Simulation summary

ordered Sb2S0.5Se1.5Te (R3m, #160), -3% (0001) biaxial strain by HSE06+D3 -> theoretical bandgap energy 0.60 eV
UAuAs2 (uranium gold arsenide) (P4/nmm, #129) by SCAN+rVV10 -> theoretical bandgap energy 0.00 eV
PbMgLa2O5 (lead magnesium lanthanum oxide) (Immm, #71), lattice parameters set to BaMgLa2O5 values by DFT-PBEsol -> theoretical bandgap energy 1.64 eV
Pb5Mg2Se2Te5 (R3m, #160) by DFT (LDA) (remark: doubtful: the gap is so narrow that the bands may be crossed or inverted) -> theoretical bandgap energy 0.08 eV
Ni-Mn compound Ni2Mn (P-3m1, #164) by DFT-HSE06 (remark: not the ground state) -> theoretical bandgap energy 0.00 eV
SrSnS3 (strontium tin sulfide) (Cmcm, #63) by DFT (LDA) -> theoretical bandgap energy 0.00 eV
SbCl5 (P2_1/c, #14), at p = 4 GPa by r2SCAN+D4 -> theoretical bandgap energy 2.02 eV
Ti2Sr2P2OF2 (I4/mmm, #139) by DFT-PBEsol -> theoretical bandgap energy 0.00 eV
GeC (P3m1, #156), -1% (0001) biaxial strain by r2SCAN+rVV10 -> theoretical bandgap energy 0.00 eV
BiAlF6 (bismuth aluminum fluoride) (R-3, #148) by DFT-r2SCAN -> theoretical bandgap energy 6.09 eV
Mg6S5Te (C2) by DFT-r2SCAN -> theoretical bandgap energy 3.15 eV
ordered Sr0.5Ca0.5Se2 (P4/nbm, #125) by DFT-PBEsol -> theoretical bandgap energy 0.34 eV